{"formula": "rock salt sodium fluoride", "xc": "r2SCAN meta-GGA", "E_coh [eV per atom]": 3.94, "expt.": "cohesive energy = 761 kJ/mol (heats of formation)"}
{"formula": "CeRu4Sb12", "sg": "Im-3", "xc": "r2SCAN+rVV10", "E_coh [eV per atom]": 4.20}
{"formula": "β-magnesium molybdate", "xc": "r2SCAN+rVV10", "E_coh [eV per atom]": 5.71}
{"formula": "B1 silver bromide", "case": "using the r²SCAN-relaxed structure", "xc": "RPA", "E_coh [eV per atom]": 2.41, "expt.": "cohesive energy = 496.8 kJ/mol (298 K)"}
{"formula": "CrCl2", "sg": "Pnnm", "xc": "r2SCAN meta-GGA", "E_coh [eV per atom]": 3.41, "expt.": "cohesive energy = 3.58 eV per atom (heats of formation)"}
{"formula": "yuanjiangite (AuSn)", "xc": "r2SCAN+rVV10", "E_coh [eV per atom]": 3.78}
{"formula": "Na3Li(SO4)2·6H2O", "sg": "R3c", "xc": "r2SCAN meta-GGA", "E_coh [eV per atom]": 3.90}
{"formula": "orthorhombic Cs2 Mg1 Se8 Sn3", "sg": "No. 19", "xc": "r2SCAN meta-GGA", "E_coh [eV per atom]": 3.26}
{"formula": "cubic Gd1 Pd3", "sg": "No. 221", "xc": "r2SCAN meta-GGA", "E_coh [eV per atom]": 4.93}
{"formula": "A15 Zr3Au", "xc": "r2SCAN meta-GGA", "E_coh [eV per atom]": 5.50}
{"formula": "orthorhombic Bi2 Pb1 S4", "sg": "No. 62", "xc": "r2SCAN meta-GGA", "remark": "it relaxed far from the starting structure", "E_coh [eV per atom]": 3.22}
{"formula": "orthorhombic barium manganese fluoride", "sg": "No. 36", "xc": "r2SCAN meta-GGA", "E_coh [eV per atom]": 4.99}
{"formula": "cubic rhodium triantimonide", "sg": "No. 204", "xc": "r2SCAN meta-GGA", "E_coh [eV per atom]": 3.71}
{"formula": "CrB-type niobium monoboride", "xc": "r2SCAN meta-GGA", "E_coh [eV per atom]": 7.14}
{"formula": "tetragonal La5 Si3", "sg": "No. 140", "xc": "r2SCAN meta-GGA", "E_coh [eV per atom]": 4.89}
{"formula": "hexagonal cadmium sulfide", "case": "r2SCAN+rVV10 optimized structure", "xc": "RPA", "E_coh [eV per atom]": 2.66, "expt.": "cohesive energy = 131.6 kcal/mol"}